Simulation summary

crystal  symmetry  case  functional  remark  result  measured
Ta₂MoCN₂  Amm2, No. 38  -  r2SCAN meta-GGA  -  intrinsic resistivity at 300 K 31 μΩ·cm  -
Al4SbAs3  P-43m  -  r²SCAN+rVV10  -  magnetic moment 0.0 μB per atom  -
NF₃·HF  Cm, No. 8  -  r²SCANh  -  calculated E_gap 8.2 eV  -
Sc2CuGa8  P4/mmm  (100) surface  r2SCAN meta-GGA  -  specific surface energy 1.0 J m⁻²  -
Li3BaSrNbN4  Cc  -  MPB, on r²SCAN with the gap of HSE06  -  min. pitch of two adjacent waveguides operating at 450 nm 524 nm  -
Sm₇Mo₇O₃₀  P1̄, No. 2  -  r²SCAN+U  4f moments left out; the magnetic order is undecided  largest atomic magnetic moment 0.54 Bohr magnetons; saturation magnetic polarisation Js 0.06 T; E(lowest non-FM order) − E(FM) 0.0 meV per magnetic atom  -
Sc2Mg6N  P-3m1  -  r2SCAN meta-GGA  -  rigidity modulus 38 GPa; elastic modulus (E) 93 GPa  -
Mg₄NiPt  I422, No. 97  -  r2SCAN meta-GGA  -  formation enthalpy -0.4 eV per atom  -
half-Heusler ZrNiSn  F4̄3m, No. 216  -  Boltzmann equation in r²SCAN  -  relative coherence contribution to the lattice thermal conductivity at 300 K (BTE, r2SCAN) 0.68 %; max-to-min anisotropy ratio of the phonon thermal conductivity at 300 K from r²SCAN BTE calculations 1.00; lowest principal lattice thermal conductivity at 300 K from the phonon Boltzmann equation with r2SCAN force constants 17.89 W/mK; mean relative spectral width of the phonon modes at 300 K from Boltzmann transport theory at the r²SCAN level 0.53 %; mean phonon thermal conductivity at 300 K calculated with the r2SCAN functional 17.89 W/mK  thermal conductivity = 8.8 W/(m K) (half-Heusler, 298 K)
In₃BrCl₃  R3c, No. 161  -  r²SCAN+rVV10  -  Drude plasma frequency for E ∥ a 1.20 eV; ωp,b 1.20 eV; Drude plasma frequency for E ∥ c 1.82 eV; largest principal plasma frequency 1.82 eV  -
Cu₃Si  Pmmn, No. 59  -  r2SCAN meta-GGA  -  incompressibility 163 GPa  -
CaMg₂(CO₃)₃  Cc, No. 9  -  r2SCAN meta-GGA  -  calculated minimum direct energy gap 5.71 eV  -
ordered BeSiAs₁.₅P₀.₅(301̄)  C2, No. 5  -  r2SCAN meta-GGA  -  specific surface energy 1.1 J m⁻²  -
LiVMo₂Se₆  P6₃/mcm, No. 193  temperature: 300  r2SCAN meta-GGA  -  largest principal value of the r2SCAN BTE lattice thermal conductivity tensor at 300 K 12.94 W/mK; direction-averaged phonon thermal conductivity of the isotopically pure crystal at 300 K from the Boltzmann transport equation with r2SCAN 9.17 W/mK; four-phonon contribution to the total scattering rate of heat-carrying phonons at 300 K (BTE, r2SCAN) 5.2 %; phonon mean free path at 50% cumulative lattice thermal conductivity at 300 K (BTE, r2SCAN) 38.3 nm; r2SCAN phonon thermal conductivity in the a direction at 300 K from Boltzmann transport theory 12.94 W/mK; lattice contribution to the thermal conductivity along b at 300 K (Boltzmann transport, r2SCAN meta-GGA) 12.94 W/mK  -
Cs₃InSb₂  C2/m, No. 12  temperature: 300  Boltzmann equation in r²SCAN+rVV10  -  isotropically averaged lattice contribution to the thermal conductivity at 300 K (vdW-corrected r2SCAN) 0.30 W/mK; lowest principal lattice thermal conductivity at 300 K from the phonon Boltzmann equation with r2SCAN force constants 0.17 W/mK; max-to-min anisotropy ratio of the phonon thermal conductivity at 300 K from r²SCAN BTE calculations 2.59; mean relative spectral width of the phonon modes at 300 K from Boltzmann transport theory at the r²SCAN level 4.44 %; relative coherence contribution to the lattice thermal conductivity at 300 K (BTE, r2SCAN) 34.52 %  -
Sb₂TeSe₂(112̄0)  R3m, No. 160  -  r²SCAN+rVV10  -  specific surface energy 0.5 J m⁻²  -
ScCu₂Si₂  I4/mmm, No. 139  spin-orbit: if heavy  phonons alone in r²SCAN, at 300 K  -  intrinsic (phonon-limited) resistivity ρ at 300 K 9.79 μΩ·cm; electron MFP at 300 K (r²SCAN, incl. SOC correction if any) 19.6 nm  -
Sr₃SiO₅(101)  P4/ncc, No. 130  -  r2SCAN meta-GGA  -  specific surface energy 1.0 J m⁻²  -
SrAl2C2  P-3m1  -  r2SCAN meta-GGA  -  atomic volume 14 Å³/atom  -
Pb₄CuSe₄Br  P3m1, No. 156  -  HSEsol  -  calculated E_gap 1.0 eV  -
Na₅NiO₄  Pbca, No. 61  temperature: 300  Boltzmann equation in r²SCAN+U  -  mean phonon Γ/ω at 300 K (r2SCAN+U BTE) 4.80 %; proportion of κ_lat due to intermode phonon tunnelling at 300 K (Boltzmann transport, r²SCAN+U) 43.00 %  -
CsYSnS₄  P1̄, No. 2  -  HSEsol  -  formation enthalpy -1.4 eV per atom  -
Gd₃Al₅O₁₂  Ia3̄d, No. 230  -  r2SCAN meta-GGA  the magnetic order is undecided  magnetic moment 0.0 μB per atom  -
RbNdTe₂  P6₃/mmc, No. 194  temperature: 300  Boltzmann equation in PET-OMat, on a structure that the potential relaxed and DFT didn't  -  wave-like tunneling fraction of κL at 300 K from the Boltzmann transport equation with a machine learning potential 4.52 %; relative weight of the four-phonon channel in the scattering of phonons that carry heat, from MLIP-based Boltzmann transport at 300 K 13.9 %; phonon mean free path at which the normalized cumulative κL reaches 0.5 (BTE with an MLFF, T = 300 K) 12.9 nm; κ_lat (a axis, 300 K, MLIP-BTE) 1.92 W/mK; lattice thermal conductivity along the b axis at 300 K from the Boltzmann transport equation with a machine-learning potential 1.92 W/mK; κL,c(300 K) from MLIP + phonon BTE 0.87 W/mK  -
LiRu7Rh4  P-6m2  -  r2SCAN meta-GGA  -  rigidity modulus 117 GPa; elastic modulus (E) 302 GPa  -
LiAlGe  F4̄3m, No. 216  -  r2SCAN meta-GGA  -  volumetric mass density 3.33 g/cm3; signed distance to the hull of all other phases (positive above) -153 meV/atom; cohesive energy Ec 3.37 eV per atom  -
ZrBeB  P63/mmc  -  r2SCAN meta-GGA  -  rigidity modulus 159 GPa; elastic modulus (E) 367 GPa  -
NiReO₄  P2/c, No. 13  -  r2SCAN meta-GGA  -  calculated E_gap 0.0 eV  -
Bi₂Se₂O₉  P2₁/c, No. 14  temperature: 300  Boltzmann equation in PET-MAD, on a structure that the potential relaxed and DFT didn't  -  mode-averaged relative phonon linewidth ⟨Γ/ω⟩ (MLFF + BTE, 300 K) 19.50 %  -
AgTe₃  R3̄m, No. 166  -  r²SCAN+rVV10, from the Fermi surface  -  average Drude plasma frequency 6.70 eV  -
BeGa₂O₄  I4̄2d, No. 122  temperature: 300  Boltzmann equation in the hybrid HSE06  -  mean phonon thermal conductivity at 300 K from Boltzmann transport with the HSE06 hybrid functional 26.09 W/mK; HSE06 lattice thermal conductivity along the least conductive direction at 300 K 25.5 W/mK; ratio of κL along the most conductive direction to that along the least conductive at 300 K (Boltzmann transport, HSE06) 1.06; mode-averaged relative phonon linewidth ⟨Γ/ω⟩ (HSE06 + BTE, 300 K) 0.61 %; coherence (tunnelling) conductivity normalised to total κL at 300 K (HSE06 + BTE) 1.34 %  -
NaGaSb₄  Pc, No. 7  -  r²SCAN+rVV10  -  formation enthalpy -0.1 eV per atom  -